tetragonal SSnZr [P4/nmm, tetragonal] was studied in r2SCAN+rVV10, where its volume equals 20 Å³/atom.
Within HSE, monoclinic Ge2Lu4O12Sn [Cm, monoclinic] is found to have a volume of 12 Å³/atom.
Within r²SCAN, monoclinic GaInK2Sn4 [Cc, monoclinic] is found to have a volume of 31 Å³/atom.
Within r²SCAN, In2WO6 [P321] is found to have a volume of 12 Å³/atom.